Simulation summary

Re-substituted β-Ga2O3 (C2/m, Re on Ga sites, Re/(Re+Ga) = 8.33 at.%, 3.2×10²¹ cm⁻³) (r2SCAN cell dimensions of the dopant-free crystal, periodic neutral dopants on 6-coordinate sites with O ligands, spin-orbit effects excluded) was studied in LAK on r2SCAN geometries (remark: not checked against measurements; dopant states pin the Fermi level, so the carrier count is an estimate), where its mean energy of the second-lowest minority-spin rhenium d level in the conduction band above the valence band maximum equals 5.54 eV, its second-lowest minority-spin Re d conduction-band level, bottom above the VBM equals 5.22 eV, its top of the second-lowest minority-spin Re d state within the conduction band, measured from the VBM equals 5.91 eV, its fractional occupancy of the second-lowest Re d-derived level in the conduction band, minority spin equals 0.0 % and its Re share of the second-lowest minority-spin Re d level in the conduction band equals 74 %.